r2SCAN+rVV10 shifted to the HSE06 gap run on Cs2RbI3 (P-3m1) finished: ordinary-ray index of refraction at a wavelength of 589 nm = 1.73, refractive index along the c axis at 589 nm = 1.74